Calculated properties

We ran r2SCAN on BiLa2H3 (P-3m1, #164) (element: La) and found that its field gradient Vzz at La is -2.10 10²¹ V/m², its asymmetry η of the gradient at La is 0.00, its quadrupole coupling of ¹³⁹La is 10.45 MHz and its frequency of ¹³⁹La's highest NQR line is 2.24 MHz.